Simulation summary

When Pb substituting for Ga in Sr4GaSi3 [Pmm2] (1 in 4) is calculated with r2SCAN+rVV10 (remark: doubtful: the average over energy may be far from the value at the Fermi level itself, and can even change the other way), the density of electronic states g(E) within roughly 0.4 eV on either side of the Fermi level is 0.310 states/eV per atom.